## ordered PbS0.25Se0.5Te0.25 (No. 10), +1.6% (001) biaxial strain
PET-OMat-S (machine-learned potential) results
lowest optical phonon at the zone centre (negative if imaginary): -55.79 cm⁻¹

## FrRhF6 (No. 148)
PBEsol results
lowest optical phonon at the zone centre (negative if imaginary): 42.94 cm⁻¹

## C54 RuAl2, -3% (001) biaxial strain
LDA results
lowest optical phonon at the zone centre (negative if imaginary): 142.9 cm⁻¹

## NaTbO2 (No. 141), +0.5% (001) biaxial strain
r2SCAN results
lowest optical phonon at the zone centre (negative if imaginary): 84.56 cm⁻¹